Computed values

r²SCAN+rVV10 run on amorphous Al2SiO5, reaction Si-O + H2 → Si-H + H-O of one molecule with one Si-O bond, at one 1.64 Å bond picked as typical, with the attacked Si bonded to 4 O, and the leaving O to 1 Si and 2 Al at angles of 128° and 132° to the bond (remark: not checked against measurements; a learned potential made the glass; the search is unsure in glasses with a metal) finished: energy of the molecule beside the bond before it reacts (relative to the free gas and the empty glass) = 0.08 eV
r²SCAN on r²SCAN+rVV10 geometries run on amorphous Hf2Si2O5N2, reaction Si-O + NH3 → Si-NH2 + H-O of one molecule with one Si-O bond, at one 1.65 Å bond picked as typical, with the attacked Si bonded to 2 O and 2 N, and the leaving O to 1 Si and 2 Hf at angles of 85° and 133° to the bond (remark: not checked against measurements; a learned potential made the glass; other bonds change too; the search is unsure in glasses with a metal; includes a lasting rearrangement of the glass) finished: energy of the molecule beside the bond before it reacts (relative to the free gas and the empty glass) = 1.27 eV
r²SCAN+rVV10 run on BPSG (Si28B6P4O75 model, Si:B:P = 14:3:2), reaction P-O + CH3OH → P-OCH3 + H-O of one molecule with one P-O bond, at one 1.57 Å bond selected for low product energy, attacked P coordinated by 4 O, leaving O by 1 P and 1 Si, P–O–Si angle 151° (remark: not checked against measurements; the glass is a bond-switching model) finished: energy of the molecule beside the bond before it reacts (relative to the free gas and the empty glass) = -0.67 eV
PBE0-D3(BJ) on r²SCAN+rVV10 geometries run on non-crystalline SiOCN with 11 atom % H (represented by Si40O40N18C10H14), reaction Si-C + CH3OH → Si-OCH3 + H-C of one molecule with one Si-C bond, one typical scissile bond of 1.88 Å, first coordination shell of the attacked Si: 2 O, 1 N, 1 C, of the leaving C: 2 H, 2 Si at 106°, 106° and 129° from the bond (remark: not checked against measurements; the glass is a bond-switching model) finished: energy of the molecule beside the bond before it reacts (relative to the free gas and the empty glass) = 0.06 eV
r²SCAN+rVV10 run on amorphous SiOₓ with x = 1.5 (modelled as Si44O66), reaction Si-Si + HCl → Si-Cl + H-Si of one molecule with one Si-Si bond, at one 2.38 Å bond picked for a low transition state, with the attacked Si bonded to 3 O and 1 Si, and the leaving Si to 2 O and 2 Si at angles of 108°, 108° and 115° to the bond (remark: not checked against measurements; the glass is a bond-switching model) finished: energy of the molecule beside the bond before it reacts (relative to the free gas and the empty glass) = -0.42 eV
r²SCAN on r²SCAN+rVV10 geometries run on hydrogenated amorphous silicon carbide (SiC:H) with 42% H (modelled as Si40C44H60), reaction Si-Si + CH3OH → Si-OCH3 + H-Si of one molecule with one Si-Si bond, at one 2.47 Å bond picked as typical, with the attacked Si bonded to 3 C and 1 Si, and the leaving Si to 3 C and 1 Si at angles of 101°, 110° and 119° to the bond (remark: not checked against measurements; the glass is a bond-switching model) finished: energy of the molecule beside the bond before it reacts (relative to the free gas and the empty glass) = 2.40 eV
rev-vdW-DF2 on r²SCAN+rVV10 geometries run on amorphous hydrogenated silicon-rich nitride (SiN:H) with 13 atomic percent hydrogen (simulation cell Si52N56H16), reaction Si-N + HCl → Si-Cl + H-N of one molecule with one Si-N bond, at one reaction site screened for a low transition-state energy, with a 1.76 Å bond, first shell of attacked Si: 3 N and 1 Si, of leaving N: 3 Si at 106° and 117° from that bond (remark: not checked against measurements; the glass is a bond-switching model) finished: energy of the molecule beside the bond before it reacts (relative to the free gas and the empty glass) = -0.38 eV
PBE0-D3(BJ) on r²SCAN+rVV10 geometries run on Ta3N5 with an amorphous structure, reaction Ta-N + H2 → Ta-H + H-N of one molecule with one Ta-N bond, for one 2.15 Å Ta–N linkage taken as typical, its attacked Ta having 6 bonds to N and its outgoing N bridging 4 Ta at 77°, 103° and 163° to the linkage (remark: not checked against measurements; a learned potential made the glass; other bonds change too; the search is unsure in glasses with a metal) finished: energy of the molecule beside the bond before it reacts (relative to the free gas and the empty glass) = 1.40 eV
rev-vdW-DF2 on r²SCAN+rVV10 geometries run on a-Si:H with 10 at.% H (H12Si108 model), reaction Si-Si + HBr → Si-Br + H-Si of one molecule with one Si-Si bond, typical homopolar bond of 2.29 Å, target Si with 1 H and 3 Si neighbours, departing Si with 4 Si neighbours making 103°, 113°, 123° with the bond (remark: not checked against measurements; a learned potential made the glass; some cells of the glass have a lower form) finished: energy of the molecule beside the bond before it reacts (relative to the free gas and the empty glass) = 1.03 eV
PBE0-D3(BJ) on r²SCAN+rVV10 geometries run on GeSe with an amorphous structure, reaction Ge-Se + CH3OH → Ge-OCH3 + H-Se of one molecule with one Ge-Se bond, one typical 2.4 Å bond, attacked Ge coordination: 2 Se + 2 Ge, leaving Se coordination: 2 Ge, angle at leaving Se: 96° (remark: not checked against measurements; a learned potential made the glass) finished: energy of the molecule beside the bond before it reacts (relative to the free gas and the empty glass) = -0.68 eV
PBE0-D3(BJ) on r²SCAN+rVV10 geometries run on amorphous fluorinated silicon oxide (SiOF) with 7 at.% fluorine (simulation cell Si36F8O68), reaction Si-O + HBr → Si-Br + H-O of one molecule with one Si-O bond, attack at the Si of one SiO4 unit, 1.62 Å bond taken as typical, leaving O shared by 2 Si with a bridging angle of 150° (remark: not checked against measurements; the glass is a bond-switching model) finished: energy of the molecule beside the bond before it reacts (relative to the free gas and the empty glass) = -0.09 eV
r²SCAN on r²SCAN+rVV10 geometries run on InGaZnO4 with an amorphous structure, reaction Ga-O + H2O → Ga-OH + H-O of one molecule with one Ga-O bond, local environment of one typical 1.84 Å bond: 4 O around the attacked Ga, 2 Ga and 1 Zn around the leaving O, whose remaining bonds make 118° and 122° with that bond (remark: not checked against measurements; a learned potential made the glass; other bonds change too; the search is unsure in glasses with a metal; includes a lasting rearrangement of the glass) finished: energy of the molecule beside the bond before it reacts (relative to the free gas and the empty glass) = 1.42 eV